| Compound | Functional | Remark | Result |
|---|---|---|---|
| TiO (201)/MgB7 (010) interface | r2SCAN+rVV10 | this method failed a lab check: work of separation | work of separation 2.61 J/m² |
| Pnma YCrO3(110) on P63mc ZnO(10-10) | r2SCAN+rVV10 with HSE06 band edges | - | valence offset (film less substrate) 0.129 eV; conduction offset (film less substrate) 2.04 eV |
| Cu2WS4 (001)/Ta3N5 (110) interface | r2SCAN+rVV10 | - | work of separation 0.425 J/m²; shortest distance across 2.83 Å; interface dipole -0.552 eV |
| PdSe2 (001)/LaLuO3 (100) | r2SCAN+rVV10 with HSE06 band edges | - | valence offset (film less substrate) 2.16 eV |
| TaNi3 (010)/α-W (110) interface | r2SCAN+rVV10 | - | work of separation 5.43 J/m²; shortest distance across 2.28 Å; contact potential -0.226 eV |
| vertical GeI2/GeH heterostructure of monolayers | r2SCAN+rVV10 with HSE06 band edges | - | electron barrier from the lower sheet into the upper -0.420 eV |
| ZrAl3 (001) on top of Na2Se (111) | r2SCAN+rVV10 with HSE06 band edges | this method failed a lab check: a barrier's change between two metals on one substrate | electron barrier 0.568 eV; hole barrier 2.38 eV |
| F-43m AlSb(110) on Fm-3m CsH(100) | r2SCAN+rVV10 with HSE06 band edges | - | valence offset (film less substrate) -0.560 eV; conduction offset (film less substrate) -2.23 eV |
| vertical BiTeBr/MoSSe heterostructure of monolayers | HSE06 with r2SCAN's spin-orbit shift | - | calculated lower sheet's gap 1.94 eV; calculated upper sheet's gap 1.41 eV |
| Ta3B2 (110)/GaPO4 (0001) interface | r2SCAN+rVV10 | - | shortest distance across 1.97 Å |
| Pt (111)/Ba3As2O8 (0001) interface | r2SCAN+rVV10 | this method failed a lab check: work of separation | work of separation 0.620 J/m² |
| HfNBr on ZrNCl | r2SCAN+rVV10 with HSE06 band edges | - | electron barrier from the lower sheet into the upper 0.524 eV |
| Sc2O3 (100)/Ba2ZrS4 (001) | r2SCAN+rVV10 with HSE06 band edges | - | valence offset (film less substrate) -1.87 eV; conduction offset (film less substrate) 2.45 eV |
| R32 Ni3S2(10-11) on Fdd2 Sr3P4(100), fit 3 | r2SCAN+rVV10 with HSE06 band edges | this method failed a lab check: a barrier's change between two metals on one substrate | electron barrier 0.367 eV; hole barrier 1.13 eV |
| TaBO4 (110)/monoclinic Al2O3 (100) | r2SCAN+rVV10 with HSE06 band edges | - | valence offset (film less substrate) -1.09 eV; conduction offset (film less substrate) -2.44 eV |
| Cu (111) on top of KAuO2 (011) | r2SCAN+rVV10 with HSE06 band edges | this method failed a lab check: a barrier's change between two metals on one substrate | electron barrier 0.912 eV; hole barrier 1.99 eV |